Simulation summary

Formula  Space group  Functional  Remark  Theoretical VBM–CBM gap [eV]
SmTiO₂N  No. 26  r2SCANh  4f levels left out  2.6
CrHf₂N₄  No. 160  r²SCAN  -  0.0